r2SCAN+rVV10 with HSE06 band edges run on KTbS2 (R-3m, No. 166), K self-interstitial, in the growth that favours it most finished: formation energy (charge +1, Fermi level at VBM) = -0.67 eV, formation energy (charge 0, Fermi level at VBM) = 2.46 eV